First-principles data

Task: estimate the PBEsol result for orthorhombic Zr2TeS [Pmc2_1, #26] (remark: doubtful: the cell and its end members may not have kept one structure).
Answer: mixing energy relative to ZrTe and ZrS in the Pnma structure 159.7 meV atom⁻¹